Simulation summary

We ran r2SCAN+U on the (100) FeCa$_{2}$O$_{3}$Cl surface (P4/nmm, #129) (outermost layer FeCa2O3Cl, subsurface FeCa2O3Cl) and found that its perpendicular relaxation of the outermost iron atoms away from the slab's central plane is -0.08 Å and its perpendicular relaxation of the outermost chlorine atoms away from the slab's central plane is 0.12 Å.